compound  system  method  remark  result
SiMe3(OMe) adsorbed on amorphous SiO2 with 2.1 OSiMe3 and 2.1 OH per nm²  coverage 0.69 per nm², intact  ωB97M-V//r²SCAN+rVV10  not checked against measurements; one small patch, and a learned potential made the glass  adsorption energy (negative if bound) -0.79 eV
SiMe3(NEt2) adsorbed on Si(100)-(2×1), with one Cl on each dimer atom  molecular adsorbate, areal density 0.85 nm⁻²  HSE06-D3//r²SCAN+rVV10  not checked against measurements; the gap nearly closes, so it's sensitive to the cell and method  adsorption energy (negative if bound) -0.57 eV
RuCp2 adsorbed on amorphous HfO2 with 6.7 F per nm²  molecular adsorbate, areal density 0.84 nm⁻²  HSE06-D3//r²SCAN+rVV10  not checked against measurements; one small patch, and a learned potential made the glass; the surface is metastable, as it has a lower form  adsorption energy (negative if bound) -1.27 eV
SiMeCl3 adsorbed on Ir(111), with a quarter layer of O in fcc hollows (2×2)  molecular adsorbate, areal density 0.98 nm⁻²  vdW-DF2  not checked against measurements; at best metastable, as a reacted form is lower in r2SCAN+rVV10  adsorption energy (negative if bound) -0.50 eV
AlMe2Cl adsorbed on Ru(0001), with a quarter layer of O in hcp hollows (2×2)  coverage 0.99 per nm², intact  vdW-DF2  not checked against measurements; counts from the monomer, though the vapour can be largely dimers  adsorption energy (negative if bound) -1.75 eV
MoOCl4 precursor or reactant on an unpassivated α-Al2O3(0001) surface  molecular adsorbate, areal density 0.73 nm⁻²  RPBE-D3//r²SCAN+rVV10  not checked against measurements; partly dissociated, with a bond stretched by over 18%; a bond of the surface opens  adsorption energy (negative if bound) -2.88 eV
adsorbed SiCl4 on a bare β-Si3N4 (0001) surface  molecular adsorbate, areal density 0.67 nm⁻²  RPA@PBEsol//r²SCAN+rVV10  not checked against measurements; the surface is metastable, as it has a lower form; at best metastable, as a reacted form is lower in r2SCAN+rVV10  adsorption energy (negative if bound) -2.51 eV
H2* on Si-terminated Mo5Si3(110)  -  rev-vdW-DF2  this method missed its lab check  adsorption energy (negative if bound) -0.06 eV
HCl adsorbed on the Mo(110) surface precovered with 5.3 × 10^14 C atoms/cm²  surface cell area 1.12 nm²  RPBE//rev-vdW-DF2  the same calculation in rev-vdW-DF2 missed its lab check on clean surfaces; an adsorbed state may be short-lived; the layer has a lower arrangement that the search missed  adsorption energy (negative if bound) 0.08 eV; change in adsorption energy from the clean surface (positive if weaker) 0.03 eV
SiH4 adsorbed on fluorinated anatase TiO2(101), with 5.2 terminal F and 5.2 bridging F per nm²  coverage 0.86 per nm², intact  RPBE-D3//r²SCAN+rVV10  not checked against measurements  adsorption energy (negative if bound) -0.20 eV
BCl3 on hydroxylated bixbyite In2O3(111) with 3.4 bridging OH per nm²  molecular adsorbate, areal density 0.56 nm⁻²  rev-vdW-DF2//r²SCAN+rVV10  not checked against measurements  adsorption energy (negative if bound) -2.11 eV
O2_ad on the rhodium (111) facet already bearing Cp ligands at a surface density of 1.9 nm⁻²  surface cell area 1.57 nm²  rev-vdW-DF2  this method missed its lab check on clean surfaces  adsorption energy (negative if bound) -1.93 eV